A neutral Ni vacancy (7-fold site) in HfNiSi (R-3m) (36-atom cell) was studied in HSE, where its computed ε(lowest unoccupied) − ε(highest occupied) equals 0.039 eV. A substitutional Fe impurity at the Si site in cadmium silicon phosphide (CdSiP<sub>2</sub>) (I-42d) (1 in every 8 substituted) was studied in DFT-LDA, where its computed ε(lowest unoccupied) − ε(highest occupied) equals 0.130 eV.